DFT results

We ran PBEsol + Boltzmann transport with a constant mean free path on Ta5As4 [I4/m] (r2SCAN structure) (remark: the same calculation in r2SCAN missed its lab check; so anisotropic that a polycrystal's value can lie far from the mean) and found that its apparent carrier concentration from the magnitude of the mean Hall coefficient at 295 K is 1.29 ×10²² cm⁻³ and its ratio of Hall mobility to mean free path (in nm) at 295 K is 1.67 cm² V⁻¹ s⁻¹.
When B2 PdSc (r2SCAN structure) is calculated with r2SCAN with spin–orbit coupling + Boltzmann transport with a constant mean free path (remark: the same calculation in r2SCAN missed its lab check), the apparent carrier concentration from the magnitude of the mean Hall coefficient at 295 K is 14.8 ×10²² cm⁻³ and the ratio of Hall mobility to mean free path (in nm) at 295 K is 0.532 cm² V⁻¹ s⁻¹.
When PbNb3S6 [P63/mcm] (r2SCAN structure) is calculated with r2SCAN with spin–orbit coupling + Boltzmann transport with a constant mean free path (remark: the same calculation in r2SCAN missed its lab check; so anisotropic that a polycrystal's value can lie far from the mean; numerically unsure, as it hardly conducts in one direction), the apparent carrier concentration from the magnitude of the mean Hall coefficient at 295 K is 0.549 ×10²² cm⁻³.
When orthorhombic Ga₃Pd₅ [Pbam, no. 55] (r2SCAN structure, axes c < a < b) is calculated with r2SCAN + Boltzmann transport with a constant mean free path (remark: this method missed its lab check), the apparent carrier concentration from the magnitude of the mean Hall coefficient at 295 K is 1.76 ×10²² cm⁻³ and the ratio of Hall mobility to mean free path (in nm) at 295 K is 2.02 cm² V⁻¹ s⁻¹.